Relaxed structures from a DFT study of Be on Al's site next to Si on Al's site in AlN (P63mc)

They can include metastable forms and reference structures, such as a clean host or a free molecule. Learned potentials proposed many of the starting structures, and made any amorphous part.

A periodic cell (Al148BeN150Si), relaxed in DD-r2SCAN (23.6% exact exchange):
300
Lattice="15.468 0 0 -7.734 13.3956 0 0 0 14.8518" pbc="T T T"
Al 12.332 1.735 0.006
Al 0.006 1.773 0.007
Al 3.097 1.789 0.001
Al 6.19 1.783 0
Al 9.294 1.754 -0.001
Al -1.553 4.457 0.002
Al 1.543 4.464 -0.001
Al 4.639 4.467 0
Al 7.738 4.458 -0.001
Al -3.092 7.143 0.001
Al 6.184 7.144 0
Al 0.003 7.153 0
Al -4.64 9.824 0.003
Al -1.538 9.828 0
Al 7.713 9.819 0.005
Al 1.569 9.867 0.001
Al 4.641 9.854 0.002
Al -6.191 12.518 0.007
Al -3.088 12.502 -0.001
Si 6.156 12.494 0.003
Be 3.037 12.556 0.061
N 3.09 12.509 1.841
N 6.19 12.505 1.78
N -0.001 1.782 1.888
N 3.091 1.786 1.891
N 6.183 1.788 1.892
N 9.275 1.789 1.892
N 12.377 1.782 1.889
N -1.548 4.463 1.892
N 1.544 4.464 1.89
N 4.638 4.466 1.891
N 7.733 4.467 1.891
N 10.828 4.464 1.889
N -3.095 7.144 1.891
N -0.001 7.144 1.891
N 3.093 7.145 1.889
N 6.186 7.146 1.891
N 9.28 7.147 1.889
N -4.643 9.824 1.892
N -1.548 9.823 1.891
N 1.548 9.822 1.892
N 4.642 9.825 1.886
N 7.731 9.827 1.887
N -6.192 12.504 1.889
N -3.098 12.502 1.89
N -0.004 12.506 1.891
Al 10.819 0.871 2.443
Al 1.564 11.623 2.438
Al 4.598 11.619 2.423
Al 1.549 0.896 2.48
Al 4.641 0.893 2.475
Al 7.733 0.892 2.471
Al 13.916 0.904 2.463
Al -0.002 3.574 2.476
Al 3.093 3.574 2.476
Al 6.187 3.572 2.475
Al 9.279 3.568 2.472
Al 12.371 3.569 2.472
Al 10.827 6.249 2.473
Al -1.547 6.252 2.475
Al 1.546 6.253 2.473
Al 4.638 6.252 2.475
Al 7.733 6.25 2.475
Al -3.092 8.931 2.475
Al 0.003 8.935 2.471
Al 3.09 8.934 2.47
Al 6.181 8.93 2.474
Al 9.281 8.929 2.475
Al -4.638 11.609 2.476
Al -1.543 11.612 2.47
Al 7.738 11.605 2.464
N 10.826 0.894 4.35
N 13.922 0.882 4.346
N 1.549 11.611 4.349
N 4.649 11.617 4.329
N 7.723 11.616 4.347
N 1.545 0.893 4.366
N 4.638 0.893 4.367
N 7.731 0.895 4.364
N -0.002 3.569 4.366
N 3.092 3.572 4.367
N 6.185 3.573 4.367
N 9.28 3.574 4.365
N 12.375 3.57 4.363
N -1.548 6.25 4.367
N 1.546 6.251 4.366
N 4.639 6.252 4.367
N 7.733 6.253 4.367
N 10.826 6.252 4.366
N -3.096 8.931 4.367
N -0.002 8.93 4.364
N 3.095 8.932 4.361
N 6.187 8.931 4.362
N 9.278 8.933 4.365
N -4.645 11.61 4.366
N -1.55 11.61 4.364
Al -0.003 1.784 4.948
Al 6.188 1.786 4.95
Al 9.282 1.784 4.94
Al 12.368 1.781 4.937
Al 7.734 4.465 4.95
Al 10.826 4.464 4.949
Al -0.001 7.146 4.95
Al 3.093 7.148 4.949
Al -1.546 9.825 4.949
Al 1.547 9.829 4.938
Al 4.639 9.831 4.935
Al 7.73 9.825 4.947
Al -6.191 12.503 4.948
Al 0.004 12.501 4.939
Al 3.093 12.504 4.927
Al 3.094 1.787 4.953
Al -1.549 4.464 4.951
Al 1.545 4.466 4.951
Al 4.64 4.466 4.951
Al -3.094 7.144 4.951
Al 6.186 7.145 4.951
Al 9.28 7.144 4.951
Al -4.641 9.824 4.952
Al -3.093 12.502 4.951
Al 6.18 12.501 4.951
N -0.004 1.784 6.84
N 3.091 1.785 6.845
N 6.186 1.786 6.842
N 9.281 1.785 6.835
N 12.376 1.784 6.831
N -1.548 4.464 6.843
N 1.545 4.465 6.843
N 4.639 4.466 6.843
N 7.734 4.466 6.842
N 10.828 4.464 6.842
N -3.095 7.144 6.843
N -0.001 7.145 6.842
N 3.093 7.146 6.842
N 6.186 7.147 6.843
N 9.28 7.145 6.843
N -4.642 9.824 6.844
N -1.547 9.824 6.841
N 1.547 9.824 6.834
N 4.64 9.827 6.829
N 7.732 9.826 6.839
N -6.191 12.502 6.84
N -3.095 12.502 6.843
N 0 12.502 6.834
N 3.096 12.502 6.824
N 6.186 12.503 6.838
Al 1.544 0.892 7.427
Al 4.641 0.893 7.427
Al 7.736 0.891 7.423
Al 10.827 0.89 7.418
Al 13.917 0.894 7.426
Al -0.002 3.571 7.427
Al 3.093 3.573 7.427
Al 6.187 3.572 7.426
Al 9.28 3.569 7.425
Al 12.373 3.568 7.426
Al 10.827 6.25 7.427
Al -1.547 6.251 7.427
Al 1.546 6.253 7.427
Al 4.639 6.253 7.426
Al 7.733 6.251 7.427
Al -3.093 8.931 7.426
Al 0.002 8.933 7.424
Al 3.093 8.935 7.422
Al 6.183 8.934 7.425
Al 9.279 8.931 7.427
Al -4.641 11.61 7.427
Al -1.544 11.611 7.425
Al 1.548 11.611 7.417
Al 4.635 11.609 7.42
Al 7.732 11.609 7.427
N 1.543 0.892 9.323
N 4.64 0.893 9.319
N 7.736 0.891 9.316
N 10.829 0.891 9.309
N 13.918 0.893 9.318
N -0.001 3.569 9.321
N 3.092 3.572 9.319
N 6.187 3.572 9.318
N 9.281 3.569 9.318
N 12.373 3.566 9.321
N 10.827 6.25 9.32
N -1.547 6.25 9.319
N 1.546 6.252 9.319
N 4.639 6.253 9.318
N 7.733 6.251 9.319
N -3.094 8.931 9.318
N 0.003 8.933 9.317
N 3.095 8.935 9.318
N 6.185 8.934 9.321
N 9.278 8.932 9.321
N -4.643 11.611 9.321
N -1.544 11.611 9.318
N 1.549 11.611 9.307
N 4.639 11.609 9.307
N 7.733 11.609 9.319
Al -0.005 1.784 9.904
Al 3.094 1.786 9.901
Al 6.19 1.784 9.901
Al 9.285 1.78 9.907
Al 12.367 1.78 9.911
Al -1.55 4.464 9.903
Al 1.546 4.466 9.903
Al 4.641 4.466 9.901
Al 7.735 4.463 9.902
Al 10.826 4.462 9.904
Al -3.094 7.144 9.903
Al 0 7.148 9.903
Al 3.093 7.149 9.902
Al 6.186 7.146 9.902
Al 9.28 7.143 9.903
Al -4.64 9.823 9.902
Al -1.544 9.825 9.903
Al 1.548 9.832 9.907
Al 4.637 9.831 9.909
Al 7.731 9.824 9.905
Al -6.189 12.501 9.905
Al -3.09 12.502 9.903
Al 0.008 12.501 9.908
Al 3.093 12.502 9.903
Al 6.179 12.5 9.89
N -0.009 1.779 11.805
N 3.091 1.785 11.793
N 6.188 1.785 11.792
N 9.288 1.778 11.797
N 12.373 1.772 11.81
N -1.55 4.462 11.796
N 1.543 4.464 11.796
N 4.64 4.466 11.793
N 7.736 4.463 11.794
N 10.829 4.461 11.796
N -3.094 7.144 11.794
N -0.001 7.147 11.795
N 3.093 7.149 11.794
N 6.187 7.148 11.794
N 9.28 7.146 11.796
N -4.641 9.823 11.794
N -1.546 9.824 11.794
N 1.55 9.834 11.798
N 4.64 9.839 11.806
N 7.731 9.832 11.805
N -6.197 12.499 11.806
N -3.094 12.501 11.796
N 0.011 12.5 11.798
N 3.104 12.498 11.783
N 6.182 12.501 11.778
Al 1.548 0.894 12.376
Al 4.643 0.893 12.377
Al 7.737 0.89 12.381
Al 10.821 0.863 12.424
Al 13.914 0.874 12.363
Al -0.005 3.571 12.376
Al 3.093 3.573 12.376
Al 6.188 3.57 12.377
Al 9.282 3.561 12.381
Al 12.372 3.561 12.382
Al 7.733 6.249 12.378
Al 10.828 6.248 12.377
Al -1.546 6.251 12.378
Al 1.546 6.255 12.377
Al 4.639 6.253 12.377
Al -3.09 8.931 12.377
Al 0.007 8.939 12.382
Al 3.092 8.939 12.38
Al 6.18 8.933 12.381
Al 9.281 8.932 12.376
Al -4.64 11.608 12.377
Al -1.536 11.611 12.381
Al 1.572 11.624 12.423
Al 4.634 11.629 12.405
Al 7.713 11.618 12.363
N 10.82 0.834 14.296
N 13.924 0.78 14.298
N 1.545 0.893 14.267
N 4.637 0.893 14.267
N 7.729 0.895 14.267
N 12.381 3.537 14.273
N -0.01 3.552 14.269
N 3.09 3.572 14.268
N 6.185 3.572 14.268
N 9.283 3.56 14.27
N -1.546 6.246 14.27
N 10.828 6.247 14.269
N 1.547 6.252 14.268
N 4.638 6.253 14.267
N 7.733 6.251 14.268
N -3.093 8.933 14.269
N 0.013 8.941 14.271
N 3.107 8.947 14.268
N 6.182 8.933 14.27
N 9.269 8.948 14.27
N -4.659 11.612 14.27
N -1.538 11.613 14.271
N 1.612 11.645 14.297
N 4.733 11.669 14.308
N 7.64 11.667 14.3
Al 3.094 7.156 14.85
Al 0.043 12.502 14.849
Al 10.829 4.451 14.85
Al 9.279 7.145 14.85

A periodic cell (Al148BeN150Si, charge +1, net moment 1 μB), relaxed in r2SCAN:
300
Lattice="15.5355 0 0 -7.7677 13.4541 0 0 0 14.9367" pbc="T T T"
Al -0.001 1.794 0
Al 3.106 1.794 0
Al 6.213 1.793 0
Al 9.32 1.792 0
Al 12.428 1.792 0.001
Al -1.554 4.485 0
Al 1.552 4.485 0
Al 4.66 4.485 -0.001
Al 7.767 4.473 0.007
Al 10.874 4.476 0.006
Al -3.099 7.18 0.006
Al 0.001 7.176 0.001
Al 3.105 7.176 0
Al 6.203 7.182 0.007
Al 9.325 7.178 0
Al -4.653 9.873 0.006
Al -1.552 9.868 0
Al 1.552 9.867 0
Al 4.658 9.868 0
Al 7.759 9.872 0.006
Al -6.215 12.558 0
Al -3.107 12.559 0.001
Al -0.001 12.557 0
Al 3.106 12.557 0.001
Al 6.212 12.559 0.001
N -0.002 1.794 1.901
N 3.106 1.794 1.902
N 6.213 1.796 1.903
N 9.32 1.796 1.903
N 12.427 1.794 1.902
N -1.556 4.485 1.902
N 1.553 4.485 1.902
N 4.662 4.486 1.904
N 7.767 4.482 1.905
N 10.872 4.485 1.907
N -3.109 7.175 1.906
N -0.001 7.175 1.902
N 3.108 7.174 1.903
N 6.211 7.177 1.905
N 9.322 7.177 1.901
N -4.663 9.866 1.906
N -1.555 9.866 1.902
N 1.553 9.866 1.901
N 4.661 9.866 1.903
N 7.765 9.865 1.907
N -6.215 12.557 1.902
N -3.109 12.558 1.902
N -0.002 12.558 1.901
N 3.106 12.558 1.902
N 6.213 12.557 1.902
Al 1.552 0.897 2.489
Al 4.659 0.897 2.491
Al 7.766 0.896 2.489
Al 10.874 0.896 2.49
Al 13.981 0.897 2.49
Al -0.001 3.587 2.489
Al 3.104 3.587 2.488
Al 6.211 3.586 2.492
Al 9.32 3.585 2.493
Al 12.43 3.586 2.491
Al -1.553 6.278 2.492
Al 1.552 6.278 2.491
Al 4.657 6.278 2.492
Al 7.766 6.279 2.471
Al 10.875 6.279 2.49
Al -3.106 8.971 2.492
Al -0.001 8.97 2.49
Al 3.104 8.97 2.489
Al 6.211 8.971 2.493
Al 9.321 8.971 2.49
Al -4.662 11.663 2.492
Al -1.555 11.661 2.49
Al 1.552 11.66 2.489
Al 4.659 11.661 2.49
Al 7.766 11.664 2.491
N 1.552 0.896 4.391
N 4.661 0.898 4.394
N 7.766 0.898 4.391
N 10.871 0.899 4.393
N 13.98 0.897 4.392
N -0.002 3.588 4.391
N 3.107 3.589 4.39
N 6.218 3.593 4.402
N 9.314 3.594 4.403
N 12.425 3.589 4.392
N -1.559 6.28 4.395
N 1.554 6.28 4.394
N 4.667 6.281 4.402
N 7.766 6.278 4.37
N 10.865 6.281 4.399
N -3.111 8.968 4.394
N -0.002 8.969 4.391
N 3.106 8.969 4.391
N 6.215 8.961 4.403
N 9.317 8.961 4.399
N -4.663 11.656 4.395
N -1.556 11.66 4.391
N 1.552 11.66 4.39
N 4.66 11.658 4.393
N 7.766 11.658 4.392
Al -0.002 1.794 4.98
Al 3.104 1.793 4.979
Al 6.214 1.793 4.979
Al 9.317 1.792 4.978
Al 12.427 1.794 4.98
Al -1.555 4.484 4.981
Al 1.551 4.484 4.979
Al 4.655 4.482 4.979
Al 7.765 4.5 4.957
Al 10.877 4.484 4.979
Al -3.111 7.176 4.98
Al -0.003 7.176 4.981
Al 3.105 7.178 4.979
Al 6.225 7.168 4.957
Al 9.307 7.168 4.953
Al -4.663 9.864 4.98
Al -1.555 9.867 4.98
Al 1.551 9.867 4.978
Al 4.657 9.865 4.978
Al 7.768 9.87 4.979
Al -6.216 12.558 4.981
Al -3.109 12.556 4.981
Al -0.002 12.556 4.978
Al 3.104 12.557 4.978
Al 6.212 12.558 4.98
N -0.002 1.794 6.88
N 3.107 1.794 6.879
N 6.222 1.814 6.882
N 9.309 1.813 6.88
N 12.424 1.796 6.881
N -1.559 4.487 6.88
N 1.553 4.486 6.879
N 4.66 4.485 6.879
N 10.87 4.489 6.881
N 7.766 4.596 6.906
N 6.309 7.12 6.906
N 9.222 7.119 6.896
N -3.136 7.173 6.884
N -0.005 7.175 6.882
N 3.127 7.174 6.882
N -4.678 9.844 6.884
N 4.67 9.848 6.88
N -1.56 9.864 6.88
N 1.554 9.864 6.879
N 7.768 9.861 6.881
N -6.216 12.553 6.88
N -3.111 12.555 6.882
N -0.003 12.56 6.879
N 3.105 12.557 6.879
N 6.213 12.554 6.881
Al 1.552 0.895 7.469
Al 4.66 0.898 7.469
Al 7.766 0.897 7.472
Al 10.871 0.899 7.469
Al 13.98 0.897 7.47
Al -0.003 3.589 7.469
Al 3.1 3.585 7.47
Al 6.199 3.597 7.479
Al 9.333 3.595 7.477
Al 12.429 3.588 7.473
Al -1.563 6.279 7.472
Al 1.554 6.279 7.469
Al 4.66 6.262 7.479
Si 7.768 6.28 7.479
Al 10.866 6.265 7.485
Al -3.11 8.968 7.475
Al -0.003 8.97 7.471
Al 3.105 8.969 7.472
Al 6.226 8.978 7.477
Al 9.304 8.97 7.485
Al -4.666 11.653 7.472
Al -1.555 11.659 7.471
Al 1.551 11.66 7.47
Al 4.66 11.657 7.469
Al 7.767 11.662 7.473
N 7.816 6.307 9.25
N 1.552 0.892 9.369
N 4.661 0.897 9.367
N 7.767 0.899 9.369
N 10.87 0.899 9.367
N 13.978 0.896 9.369
N -0.005 3.59 9.369
N 3.109 3.59 9.368
N 6.225 3.604 9.367
N 9.317 3.591 9.364
N 12.411 3.603 9.371
N -1.578 6.284 9.37
N 1.553 6.28 9.367
N 4.679 6.282 9.367
N 10.793 6.319 9.382
N 9.315 8.88 9.383
N -3.11 8.969 9.369
N -0.003 8.97 9.369
N 3.107 8.969 9.369
N 6.214 8.965 9.364
N -4.669 11.638 9.37
N 7.771 11.639 9.371
N -1.556 11.659 9.369
N 1.552 11.66 9.368
N 4.66 11.657 9.367
Be 9.34 7.187 9.556
Al 7.786 4.504 9.942
Al 6.239 7.183 9.942
Al -0.002 1.793 9.958
Al 3.105 1.792 9.958
Al 6.215 1.796 9.957
Al 9.319 1.794 9.959
Al 12.423 1.8 9.957
Al -1.562 4.489 9.959
Al 1.55 4.485 9.958
Al 4.66 4.485 9.962
Al 10.853 4.515 9.959
Al -3.148 7.181 9.956
Al -0.01 7.176 9.956
Al 3.109 7.177 9.957
Al -4.677 9.83 9.956
Al 7.782 9.834 9.959
Al -1.557 9.865 9.96
Al 1.551 9.866 9.959
Al 4.659 9.866 9.959
Al -6.216 12.55 9.959
Al -3.113 12.549 9.956
Al -0.002 12.556 9.959
Al 3.106 12.557 9.957
Al 6.216 12.551 9.957
N 7.767 4.497 11.837
N 6.224 7.17 11.837
N -0.001 1.794 11.858
N 3.107 1.795 11.858
N 6.215 1.797 11.855
N 9.319 1.799 11.858
N 12.426 1.793 11.856
N -1.555 4.485 11.859
N 1.553 4.485 11.858
N 4.661 4.486 11.857
N 10.876 4.483 11.856
N -3.105 7.176 11.857
N 0.001 7.176 11.856
N 3.109 7.176 11.855
N -4.66 9.87 11.857
N -1.555 9.866 11.86
N 1.554 9.866 11.858
N 4.663 9.863 11.858
N 7.766 9.87 11.856
N -6.215 12.557 11.859
N -3.107 12.559 11.856
N -0.001 12.559 11.858
N 3.106 12.558 11.857
N 6.212 12.557 11.856
N 9.321 7.176 12.086
Al 1.552 0.898 12.447
Al 4.66 0.898 12.446
Al 7.767 0.897 12.448
Al 10.874 0.897 12.447
Al 13.981 0.897 12.446
Al -0.001 3.588 12.447
Al 3.105 3.587 12.448
Al 6.212 3.586 12.441
Al 9.322 3.59 12.445
Al 12.431 3.582 12.446
Al -1.547 6.279 12.445
Al 1.553 6.279 12.446
Al 4.657 6.279 12.441
Al -3.107 8.971 12.449
Al 0 8.97 12.447
Al 3.106 8.97 12.448
Al 6.216 8.97 12.445
Al -4.658 11.667 12.445
Al -1.554 11.661 12.447
Al 1.553 11.661 12.448
Al 4.659 11.661 12.447
Al 7.763 11.667 12.446
Al 7.725 6.255 12.471
Al 10.921 6.254 12.457
Al 9.322 9.023 12.457
N 1.553 0.897 14.348
N 4.661 0.898 14.347
N 7.766 0.898 14.348
N 10.873 0.898 14.348
N 13.981 0.897 14.347
N -0.001 3.588 14.348
N 3.108 3.589 14.349
N 6.216 3.59 14.343
N 9.318 3.59 14.345
N 12.426 3.588 14.348
N -1.554 6.28 14.347
N 1.554 6.279 14.347
N 4.663 6.281 14.343
N -3.108 8.97 14.349
N -0.001 8.969 14.348
N 3.107 8.969 14.348
N 6.213 8.967 14.345
N -4.661 11.661 14.347
N -1.555 11.661 14.348
N 1.553 11.661 14.348
N 4.66 11.66 14.348
N 7.766 11.66 14.348
N 7.762 6.276 14.364
N 10.879 6.276 14.359
N 9.32 8.976 14.359

A periodic cell (Al148BeN150Si), relaxed in r2SCAN:
300
Lattice="15.5355 0 0 -7.7677 13.4541 0 0 0 14.9367" pbc="T T T"
Al 12.385 1.743 0.007
Al 0.006 1.781 0.008
Al 3.111 1.796 0.002
Al 6.218 1.791 0.001
Al 9.335 1.762 0
Al -1.56 4.476 0.003
Al 1.549 4.483 0
Al 4.66 4.486 0.001
Al 7.772 4.478 0
Al 10.876 4.47 -0.001
Al -3.106 7.175 0.002
Al 0.003 7.184 0.001
Al 3.108 7.187 -0.001
Al 6.211 7.175 0.001
Al 9.319 7.176 -0.001
Al -4.66 9.867 0.004
Al -1.545 9.871 0.001
Al 1.575 9.91 0.001
Al 4.661 9.896 0.003
Al 7.747 9.861 0.006
Si 6.182 12.548 0.003
Al -6.218 12.573 0.008
Al -3.101 12.557 0
Be 3.051 12.61 0.061
N 3.103 12.564 1.849
N 6.217 12.559 1.79
N -0.001 1.79 1.898
N 3.104 1.794 1.901
N 6.21 1.795 1.901
N 9.316 1.797 1.902
N 12.431 1.79 1.899
N -1.555 4.483 1.902
N 1.55 4.483 1.9
N 4.658 4.486 1.901
N 7.767 4.486 1.901
N 10.875 4.483 1.899
N -3.108 7.176 1.901
N -0.001 7.176 1.901
N 3.107 7.177 1.899
N 6.213 7.177 1.901
N 9.32 7.178 1.899
N -4.663 9.867 1.902
N -1.555 9.866 1.901
N 1.554 9.865 1.902
N 4.662 9.868 1.896
N 7.765 9.87 1.897
N -6.219 12.558 1.899
N -3.111 12.557 1.899
N -0.004 12.56 1.9
Al 4.618 11.67 2.438
Al 1.556 0.9 2.495
Al 4.661 0.897 2.49
Al 7.767 0.896 2.486
Al 10.866 0.874 2.458
Al 13.977 0.909 2.477
Al -0.002 3.59 2.491
Al 3.106 3.589 2.491
Al 6.214 3.588 2.49
Al 9.32 3.583 2.487
Al 12.425 3.584 2.487
Al -1.554 6.279 2.49
Al 1.553 6.281 2.488
Al 4.659 6.28 2.49
Al 7.766 6.278 2.49
Al 10.874 6.277 2.489
Al -3.105 8.97 2.49
Al 0.003 8.974 2.486
Al 3.103 8.973 2.485
Al 6.208 8.969 2.489
Al 9.322 8.968 2.49
Al -4.658 11.66 2.491
Al -1.549 11.662 2.485
Al 1.571 11.674 2.453
Al 7.772 11.655 2.478
N 1.552 0.897 4.39
N 4.658 0.897 4.391
N 7.765 0.898 4.388
N 10.873 0.898 4.374
N 13.983 0.886 4.37
N -0.002 3.585 4.39
N 3.105 3.588 4.391
N 6.213 3.589 4.391
N 9.32 3.59 4.389
N 12.428 3.586 4.387
N -1.554 6.278 4.391
N 1.553 6.278 4.39
N 4.66 6.279 4.391
N 7.767 6.28 4.391
N 10.873 6.279 4.39
N -3.109 8.97 4.391
N -0.002 8.969 4.389
N 3.108 8.97 4.385
N 6.214 8.97 4.386
N 9.318 8.972 4.389
N -4.665 11.661 4.39
N -1.557 11.66 4.388
N 1.555 11.662 4.373
N 4.669 11.668 4.353
N 7.757 11.666 4.371
Al -0.003 1.791 4.977
Al 3.107 1.795 4.982
Al 6.215 1.793 4.979
Al 9.322 1.792 4.97
Al 12.422 1.789 4.966
Al -1.556 4.484 4.98
Al 1.552 4.485 4.981
Al 4.66 4.486 4.98
Al 7.768 4.484 4.979
Al 10.874 4.483 4.979
Al -3.108 7.175 4.98
Al -0.001 7.178 4.979
Al 3.106 7.179 4.979
Al 6.213 7.176 4.98
Al 9.32 7.175 4.98
Al -4.661 9.866 4.981
Al -1.553 9.868 4.978
Al 1.553 9.872 4.968
Al 4.66 9.873 4.964
Al 7.764 9.867 4.976
Al -6.218 12.558 4.977
Al -3.107 12.557 4.98
Al 0.004 12.556 4.968
Al 3.106 12.559 4.957
Al 6.207 12.555 4.98
N -0.004 1.792 6.878
N 3.104 1.793 6.883
N 6.213 1.794 6.88
N 9.322 1.793 6.874
N 12.429 1.792 6.869
N -1.555 4.483 6.881
N 1.551 4.484 6.881
N 4.659 4.485 6.881
N 7.767 4.485 6.881
N 10.875 4.484 6.88
N -3.108 7.175 6.881
N -0.001 7.176 6.88
N 3.106 7.177 6.88
N 6.213 7.178 6.881
N 9.321 7.177 6.881
N -4.662 9.867 6.882
N -1.554 9.867 6.88
N 1.554 9.867 6.872
N 4.66 9.87 6.868
N 7.766 9.869 6.876
N -6.218 12.556 6.878
N -3.109 12.557 6.881
N 0 12.557 6.872
N 3.109 12.556 6.863
N 6.213 12.557 6.876
Al 1.551 0.896 7.47
Al 4.661 0.897 7.47
Al 7.77 0.895 7.467
Al 10.874 0.894 7.461
Al 13.977 0.898 7.469
Al -0.002 3.587 7.47
Al 3.106 3.589 7.47
Al 6.214 3.587 7.469
Al 9.321 3.584 7.469
Al 12.427 3.584 7.469
Al -1.554 6.279 7.47
Al 1.553 6.28 7.47
Al 4.659 6.28 7.47
Al 7.767 6.278 7.47
Al 10.874 6.277 7.47
Al -3.106 8.97 7.47
Al 0.002 8.972 7.468
Al 3.106 8.974 7.466
Al 6.21 8.973 7.468
Al 9.319 8.97 7.47
Al -4.661 11.661 7.47
Al -1.551 11.661 7.468
Al 1.555 11.662 7.461
Al 4.655 11.66 7.463
Al 7.766 11.66 7.47
N 1.55 0.896 9.375
N 4.66 0.896 9.371
N 7.77 0.895 9.369
N 10.876 0.894 9.362
N 13.978 0.897 9.37
N -0.001 3.585 9.373
N 3.106 3.588 9.371
N 6.214 3.588 9.37
N 9.321 3.584 9.371
N 12.427 3.582 9.373
N -1.554 6.278 9.371
N 1.553 6.279 9.371
N 4.66 6.28 9.37
N 7.767 6.279 9.372
N 10.874 6.277 9.372
N -3.107 8.97 9.371
N 0.003 8.972 9.37
N 3.108 8.974 9.37
N 6.212 8.973 9.373
N 9.318 8.971 9.373
N -4.663 11.662 9.373
N -1.551 11.662 9.371
N 1.556 11.662 9.36
N 4.659 11.66 9.359
N 7.766 11.66 9.371
Al 6.206 12.555 9.948
Al -0.005 1.792 9.961
Al 3.108 1.794 9.958
Al 6.217 1.792 9.959
Al 9.325 1.788 9.964
Al 12.421 1.788 9.968
Al -1.557 4.483 9.96
Al 1.552 4.486 9.96
Al 4.661 4.485 9.959
Al 7.769 4.482 9.96
Al 10.874 4.481 9.961
Al -3.107 7.175 9.96
Al 0 7.179 9.961
Al 3.106 7.18 9.959
Al 6.213 7.177 9.959
Al 9.321 7.174 9.96
Al -4.66 9.866 9.959
Al -1.551 9.868 9.96
Al 1.555 9.875 9.965
Al 4.657 9.874 9.966
Al 7.765 9.867 9.962
Al -6.216 12.556 9.962
Al -3.104 12.557 9.961
Al 0.008 12.555 9.965
Al 3.107 12.556 9.961
N 6.209 12.555 11.844
N -0.009 1.787 11.871
N 3.105 1.793 11.86
N 6.215 1.793 11.858
N 9.328 1.785 11.864
N 12.427 1.78 11.876
N -1.557 4.482 11.862
N 1.55 4.483 11.862
N 4.66 4.485 11.86
N 7.77 4.483 11.861
N 10.876 4.48 11.863
N -3.108 7.175 11.861
N -0.001 7.179 11.861
N 3.107 7.18 11.861
N 6.214 7.179 11.86
N 9.321 7.177 11.863
N -4.661 9.866 11.861
N -1.552 9.867 11.86
N 1.557 9.877 11.864
N 4.661 9.882 11.873
N 7.765 9.875 11.871
N -6.224 12.553 11.872
N -3.107 12.555 11.863
N 0.011 12.555 11.865
N 3.118 12.553 11.85
Al 1.554 0.898 12.448
Al 4.663 0.897 12.448
Al 13.975 0.878 12.434
Al -0.005 3.587 12.448
Al 3.107 3.589 12.448
Al 6.215 3.586 12.449
Al -1.553 6.279 12.449
Al 1.553 6.282 12.449
Al 4.659 6.28 12.448
Al 7.767 6.276 12.449
Al 10.876 6.275 12.449
Al -3.103 8.97 12.449
Al 9.321 8.971 12.448
Al -4.66 11.659 12.448
Al 7.747 11.669 12.434
Al 7.771 0.894 12.453
Al 10.869 0.867 12.496
Al 9.323 3.577 12.453
Al 12.426 3.577 12.453
Al 0.007 8.978 12.453
Al 3.105 8.978 12.452
Al 6.207 8.971 12.452
Al -1.543 11.662 12.453
Al 1.579 11.674 12.495
Al 4.655 11.68 12.476
N 1.552 0.897 14.348
N 4.657 0.897 14.348
N 7.763 0.898 14.348
N -0.01 3.567 14.35
N 3.104 3.588 14.348
N 6.212 3.588 14.349
N 1.554 6.279 14.349
N 4.658 6.28 14.348
N 7.767 6.278 14.349
N 10.875 6.275 14.35
N -3.107 8.971 14.35
N 3.12 8.986 14.349
N 10.867 0.835 14.378
N 13.984 0.785 14.378
N 9.324 3.576 14.351
N 12.435 3.553 14.353
N -1.552 6.274 14.35
N 0.013 8.98 14.352
N 6.209 8.972 14.351
N 9.309 8.987 14.35
N -4.68 11.662 14.35
N -1.544 11.664 14.351
N 1.62 11.697 14.378
N 4.751 11.721 14.389
N 7.674 11.718 14.381
Al 0.043 12.556 14.934
